Crystal; Case; Theory; Result
wurtzite GaN with In on 33.3% of the cation sites; (0001) film at +3% biaxial strain, one quasi-random Ga32In16N48 cell; r2SCAN+rVV10; "mean net Bader charge of Ga 1.64 e; mean net Bader charge of In 1.56 e; mean net Bader charge of N -1.61 e"
zinc and hafnium co-doped zinc blende GaN, 25 at.% Zn and 25 at.% Hf on the cation sublattice; stress-free, Ga24Zn12Hf12N48 SQS supercell, one configuration; r2SCAN+rVV10; "mean net Bader charge of Ga 1.63 e; mean net Bader charge of Hf 2.31 e; mean net Bader charge of Zn 1.09 e; mean net Bader charge of N -1.66 e"
sphalerite-type GaN with La occupying 4.17% of the cation sublattice; stress-free, Ga46La2N48 SQS supercell, one configuration; r2SCAN+rVV10; "mean net Bader charge of Ga 1.64 e; mean net Bader charge of La 1.84 e; mean net Bader charge of N -1.65 e"
sphalerite-type GaN with Y occupying 8.33% of the cation sublattice; stress-free, Ga44Y4N48 SQS supercell, one configuration; r2SCAN+rVV10; "mean net Bader charge of Ga 1.64 e; mean net Bader charge of Y 1.98 e; mean net Bader charge of N -1.67 e"